Simulation summary

r2SCAN+rVV10 run on TaO2F (P3121) finished: density = 6.50 g/cm³, energy above the convex hull of competing phases = -16 meV per atom, E_coh = 7.02 eV per atom
r²SCAN run on orthorhombic Mn5Co2Ga (Pmn21) finished: density = 7.32 g/cm³, E_coh = 3.64 eV per atom, density of states at the Fermi level = 0.46 per eV per atom
r2SCAN+rVV10 run on orthorhombic HgTe (Pnma) finished: density = 8.42 g/cm³, E_coh = 1.71 eV per atom; vs measured: HgTe (F-43m): density = 8.08 g/cm³ (single crystal, 298 K), cohesive energy = 1.6 eV per atom (298 K)
r²SCAN run on orthorhombic TaCoGe (Pnma) finished: density = 12.57 g/cm³, energy above the convex hull of competing phases = 116 meV per atom, E_coh = 5.85 eV per atom, density of states at the Fermi level = 0.22 per eV per atom
r2SCAN+rVV10 run on Mn6Sb2Se3 (R3m) finished: density = 5.97 g/cm³, energy above the convex hull of competing phases = 121 meV per atom, E_coh = 3.61 eV per atom, density of states at the Fermi level = 0.35 per eV per atom
GGA-PBE run on CsCoF4 (P4/mmm) finished: density = 4.28 g/cm³, energy above the convex hull of competing phases = 23 meV per atom, E_coh = 3.91 eV per atom
r²SCAN run on orthorhombic Zr3MoCdAl2 (Pmmm) finished: density = 6.70 g/cm³, energy above the convex hull of competing phases = 96 meV per atom, E_coh = 4.70 eV per atom, density of states at the Fermi level = 0.52 per eV per atom
r²SCAN run on cubic K2TcBr6 (Fm-3m) finished: density = 3.84 g/cm³, energy above the convex hull of competing phases = 7 meV per atom, E_coh = 3.05 eV per atom